First-principles data

When the (0001) hexagonal Mo₂N₃ surface (space group P6₃/mcm) is calculated with r²SCAN+rVV10, the work function is 4.39 eV.